DFT results

Σ5(210) Cu GB with S_i at site 1 and S_Cu at the loose site
functional: r²SCAN (VASP, on a learned potential's structure, cutoff ev: 450, mesh ang: 32)
segregation energy per defect: -1.41 eV

Ru(21-30) GB with O_i at site 1
functional: LDA (VASP, on a learned potential's structure, mesh ang: 32)
segregation energy per defect: -2.42 eV

Cu Σ11(113) grain boundary with C at interstitial sites 1 and 3 (3-fold supercell)
functional: PET-MAD (a learned potential, grain ang: 16, relaxed ang: 11)
segregation energy per defect: -0.52 eV
boundary energy: -0.18 J/m²
excess volume: 0.516 Å